Calculated properties

- LaSbO4 (space group I41/a): optB88-vdW electron band mass 0.47 m₀
- InAl2GaBP5 (space group Cm): r²SCAN electron band mass 0.19 m₀
- SrLaAgSTe2 (space group Cmcm): r2SCAN+D3(BJ)-ATM electron band mass 0.62 m₀
- monoclinic Cu2HfSe3 (space group C2/m, no. 12): GGA-PBEsol electron band mass 0.88 m₀
- triclinic O8P2Zn3 (space group P-1, no. 2): PBEsol+U electron band mass 0.42 m₀
- monoclinic Al4O12ScY3 (space group Pm, no. 6): rMS-RPBEl electron band mass 4.51 m₀
- monoclinic ordered Ga0.5Al0.5P (space group Cm, no. 8): GGA-PBEsol (remark: doubtful) electron band mass 0.34 m₀
- tetragonal CdKO2Rb (space group I4mm, no. 107): WC electron band mass 0.63 m₀
- orthorhombic SSeZr (space group Pmn21, no. 31), freestanding sheet, 2 layers: rVV10 electron band mass 0.72 m₀
- monoclinic BeSTeZn (space group Cm, no. 8): GGA-PBEsol electron band mass 0.39 m₀
- tetragonal AsCo2GaNb2 (space group I-42d, no. 122): GGA-PBEsol (remark: doubtful) electron band mass 0.28 m₀
- YLuCl5F (space group I4mm): r²SCAN electron band mass 0.69 m₀
- rhombohedral Ag6AsO6P (space group R3, no. 146): r²SCAN electron band mass 0.77 m₀
- orthorhombic GeSeTe (space group I212121, no. 24): HLE16 electron band mass 0.42 m₀
- rhombohedral ordered Sn0.5Ge1.5O3 (space group R3, no. 146): rev-vdW-DF2 electron band mass 1.28 m₀
- trigonal stannic oxide (SnO2) (space group P-3m1, no. 164), freestanding sheet, 1 layer: optB88-vdW electron band mass 0.36 m₀
- monoclinic O6Pb2RuTi (space group Pm, no. 6): SCAN+rVV10 (remark: doubtful: the gap is so narrow that the bands may be inverted) electron band mass 1.99 m₀
- Mg2SeTe (space group R-3m): PBEsol+D4 electron band mass 0.24 m₀
- SiAsS (space group P-1), sheet, 1 layer: HLE17 electron band mass 0.45 m₀
- tetragonal CdGaHgLiTe4 (space group I-4, no. 82): HSE electron band mass 0.13 m₀
- tetragonal CsNa2Se4Ta (space group I-42m, no. 121): mTASK electron band mass 1.36 m₀
- orthorhombic scandium oxychloride (ScOCl) (space group Pmmn, no. 59), freestanding sheet, 2 layers: rVV10 electron band mass 1.29 m₀
- monoclinic InSSb (space group C2/m, no. 12): HSE06+D3 electron band mass 0.21 m₀
- monoclinic Pb2SrTe3 (space group C2/m, no. 12): HSE (remark: doubtful) electron band mass 0.17 m₀
- monoclinic ordered MgGeP0.5Sb1.5 (space group C2, no. 5): r²SCAN (remark: doubtful) electron band mass 0.11 m₀
- triclinic Br2S2Zr (space group P-1, no. 2), freestanding sheet, 1 layer: HSE06+D3(BJ) electron band mass 2.86 m₀
- Cs4Au2Cu2TeSe2S (space group P1): vdW-DF-cx electron band mass 0.48 m₀
- orthorhombic CsPSSe2 (space group Immm, no. 71): SCAN+rVV10 electron band mass 1.06 m₀
- Ag2TeI6 (space group R-3): r2SCAN+rVV10 electron band mass 1.42 m₀
- rhombohedral At3Sb (space group R-3, no. 148), freestanding sheet, 3 layers: HSE03 electron band mass 0.22 m₀
- InGa3Se3S (space group Pm): r2SCAN+D3(BJ) electron band mass 0.16 m₀
- triclinic I2PdSe (space group P-1, no. 2): r²SCAN (remark: doubtful: the gap is so narrow that the bands may be inverted) electron band mass 0.27 m₀